Simulation summary

We ran HSE06 ΔSCF on r2SCAN+rVV10 geometries on a surface Zr atom (bonded to 5 O, and to I of the adsorbate; 0.8 Å below the adsorbate-free surface's top heavy atom) beside reacted TiI4 (split into I3Ti (on O and Zr) and I (on Zr)) on bare monoclinic ZrO2(-111) (coverage 0.75 per nm²) (remark: its lab check passed, but had no case like this; its calibration, in a metal, may not carry over; other products may be lower; less sure for a transition metal in a compound) and found that its Zr 3d5/2 core-level binding energy (CLBE, from the surface's pre-adsorption vacuum level, aligned to one measured peak) is 186.62 eV.